Computed values

crystal  space group  case  method  magnetic moment of Sn at the transition state [μB]  relaxation volume at the saddle point [Å³]  minimum Sn-Ni distance at the transition state [Å]  minimum Sn-Al distance at the transition state [Å]
NiAl  Pm-3m  Sn migration by the vacancy mechanism, starting from Sn on Ni's site and a vacancy of Ni, whose lowest pair has Sn moved to Al's site  r²SCAN  0  17.2  2.41  2.71